orthorhombic TlGaTeSe [Ama2], P_Se (site 2 of 2), 1 in 8; r²SCAN; substitution energy E_sub: 2.10 eV
trigonal HfSnSSe3 [P3m1], Sb_Se (site 1 of 3), 1 in 12; DFT-LDA (remark: doubtful: it includes the strain energy of another functional's geometry); substitution energy E_sub: 2.24 eV
rhombohedral YSc2Ga2N5 [R-3m], Cd_Ga, 1 in 6; GGA-PBEsol; substitution energy E_sub: 2.53 eV
trigonal gallium(III) arsenide [P3m1], Ge_Ga, 1 in 18; r²SCAN (remark: doubtful: it includes the strain energy of another functional's geometry); substitution energy E_sub: 1.52 eV
triclinic SiPCl [P1], Br_Cl, 1 in 10; r2SCAN+D4 (remark: doubtful: it includes the strain energy of another functional's geometry); substitution energy E_sub: 0.39 eV
tetragonal BaGa2 [P4/nmm], Cd_Ga (site 2 of 2), 1 in 16; GGA-PBE (remark: doubtful: it includes the strain energy of another functional's geometry); substitution energy E_sub: 0.45 eV
rhombohedral HfNbW2C3 [R3m], Mo_Nb, 1 in 4; GGA-PBE; substitution energy E_sub: 0.67 eV
tetragonal ordered Ga0.75Al0.25As [P-42m], Ge_Ga (site 2 of 2), under -1.2% of biaxial strain in the (001) plane, 1 in 12; r²SCAN; substitution energy E_sub: 1.82 eV
rhombohedral TiNbRu4Al2 [R-3m], Zn_Al, 1 in 8; GGA-PBE (remark: doubtful: it includes the strain energy of another functional's geometry); substitution energy E_sub: 1.77 eV
trigonal ordered In0.5Ga0.5Se0.5Te0.5 [P3m1], I_Te (next to 3 Ga), 1 in 8; PBE+D3(BJ) (remark: doubtful); substitution energy E_sub: 0.14 eV
monoclinic SnPtTe4 [P2/m], In_Sn, 1 in 4; PBE+D3(BJ); substitution energy E_sub: -0.15 eV
tetragonal KLaHf2O6 [I-42m], Na_K, 1 in 4; MACE-MPA-0 (machine-learned potential); substitution energy E_sub: 0.11 eV